[transition-state theory on rev-vdW-DF2//r2SCAN+rVV10] a-SiO2 with an OH site density of 4.1 sites/nm², H2 adsorbed on a full inhibitor layer of octylphosphonic acid (bound by OctPO3H2 + OH* → PC8H18O3* + H2O; 4.1 per nm²), supercell area 1.45 nm², p_gas = 10 Pa (remark: r2SCAN+rVV10 missed its lab check on layers' densities and losses; one patch of a glass that a learned potential made; the reference surface relaxed to a lower form; the slab has a lower form): log₁₀ of the equilibrium fractional surface coverage of the undissociated molecule at 250 °C, reactions excluded = -8.6
[transition-state theory on HSE06-D3(BJ)//r2SCAN+rVV10] a-HfO2 with an OH site density of 6.7 sites/nm², reaction C6H15Si* + H2O → C6H16OSi + H* at a full inhibitor layer of butyl(dimethylamino)dimethylsilane (bound by SiMe2(nBu)(NMe2) + H* → SiC6H15* + C2H7N; 2.5 per nm²), supercell area 1.19 nm², p_gas = 10 Pa (remark: r2SCAN+rVV10 missed its lab check on layers' densities and losses; one patch of a glass that a learned potential made; other bonds change too; the loss may only thin the layer; the saddle may be that of another motion; with estimated vibrations): base-10 logarithm of the per-site net rate in s⁻¹ at 150 °C, assuming no competing reactions = -7.0, base-10 logarithm of the per-site net rate in s⁻¹ at 250 °C, assuming no competing reactions = -4.1, base-10 logarithm of the per-site net rate in s⁻¹ at 350 °C, assuming no competing reactions = -2.5, base-10 logarithm of the per-site net rate in s⁻¹ at 450 °C, assuming no competing reactions = -1.8
[transition-state theory on optB88-vdW//r2SCAN+rVV10] clean TiN(100), Mo(CO)6 adsorbed on a full inhibitor layer of HCOOH (bound by HCOOH → CHO2* + ½ H2; 5.6 per nm²), 1.78 nm² supercell (remark: not checked against measurements; its electronic state is in doubt; with estimated vibrations): log10 of the first-order rate constant for molecular desorption in s⁻¹ at 150 °C = 12.7
[optB88-vdW//r2SCAN+rVV10] bare Ru(0001), reaction [C6H5FN]* + Ru(tmm)(CO)3 → [C6H5FN]Ru(tmm)(CO)2* + CO (Ru(tmm)(CO)3 = tricarbonyl(trimethylenemethane)ruthenium) at a full inhibitor layer of FC6H4NH2 (bound by FC6H4NH2 → C6H5NF* + ½ H2; 2.5 per nm²), 1.57 nm² cell (remark: not checked against measurements; an unconfirmed saddle): transition-state energy referenced to the reactants at infinite separation = 0.69 eV, activation barrier relative to the adsorbed state = 1.48 eV
[transition-state theory on optB88-vdW//r2SCAN+rVV10] clean copper (111) surface, reaction [C4H9S]* + Ru(chd)(CO)3 → [C4H9S]Ru(chd)(CO)2* + CO (Ru(chd)(CO)3 = tricarbonyl(1,3-cyclohexadiene)ruthenium) at a full inhibitor layer of butanethiol (bound by BuSH → C4H9S* + ½ H2; 6.1 per nm²), less one molecule per cell,, supercell area 1.48 nm², p_gas = 10 Pa (remark: not checked against measurements; from a constrained structure, not a true saddle; the final products' energy is unknown; with estimated vibrations): base-10 logarithm of the per-site net rate in s⁻¹ at 150 °C, assuming no competing reactions = -30.7, base-10 logarithm of the per-site net rate in s⁻¹ at 250 °C, assuming no competing reactions = -25.2, base-10 logarithm of the per-site net rate in s⁻¹ at 350 °C, assuming no competing reactions = -21.4
[r2SCAN+rVV10] bare W(110), tricarbonyl(cycloheptatriene)molybdenum adsorbed on a full inhibitor layer of butylphosphonic acid (bound by BuPO3H2 → PC4H10O3* + ½ H2; 5.4 per nm²), less one molecule per cell,, 1.48 nm² cell (remark: not checked against measurements; the reference layer relaxed to a lower form): molecular adsorption energy (negative if bound) = -0.86 eV